At the HSE06-D3(BJ)//r2SCAN+rVV10 level, the reaction O-SiMe3* + O3 → O-SiMe2(OOOMe)* (oxidant's insertion; following O-H* + SiMe3(NMe2) → O-SiMe3* + HNMe2; the grafted Si is bonded to one O of the surface) on α-cristobalite SiO2(101) terminated by 4.9 non-geminal single silanol groups per nm² (slab model with a 1.63 nm² lateral cell) (remark: not checked against measurements) shows an adsorption energy prior to reaction, negative for binding of -0.25 eV, a reaction energy with the separated reactants as the zero of energy, to the product of -3.08 eV and an E_rxn at the most stable site found (product vs. separated reactants) of -3.17 eV.
According to RPBE//r2SCAN+rVV10, the etch step (*Si)3Si• + CH2F2(g) → (*Si)3SiF + CH2F(g) (the dangling bond taking F from CH2F2) on Si(111) with one F bonded to every outermost Si atom (periodic surface cell, 1.15 nm² in area) (remark: not checked against measurements) has a pre-reaction adsorption energy, negative for a bound state of 0.05 eV, a reaction energy from the separated reactants to the separated products of -0.38 eV, a ΔE_rxn (separated reactants → adsorbed products, before desorption) of -0.35 eV and an energy change on desorption of the gaseous product of -0.03 eV.
At the r2SCAN+rVV10 level, the etch step (*Ge)(*GeH)(*Si)Si(OH) + HF(g) → (*Ge)(*GeH)(*Si)SiF + H2O(g) (HF replacing OH) on dimerized Si0.5Ge0.5(100) with OH at the Si end and H at the Ge end of each dimer, on alternating sides of the row (reacting Si initially bonded to O (1.66 Å), Si (2.36 Å), Ge (2.40 Å) and Ge (2.47 Å), breaking the 1.66 Å bond, cell area 1.22 nm²) (remark: not checked against measurements; one random arrangement of the alloy) shows a pre-reaction adsorption energy (negative = favorable) of -0.70 eV, a reaction energy from separated reactants to separated products of -0.40 eV, a ΔE (separated reactants → adsorbed products) of -0.75 eV and an E_des of the gaseous product of 0.35 eV.
According to ωB97M-V//r2SCAN+rVV10, the reaction SiMe3(NMe2) → SiMe3* + NMe2* (dissociative adsorption) on bare β-Si3N4(0001) (1.50 nm² cell) (remark: not checked against measurements) has an adsorption energy prior to reaction, negative for binding of -2.62 eV and a reaction energy with the separated reactants as the zero of energy, to the product of -3.56 eV.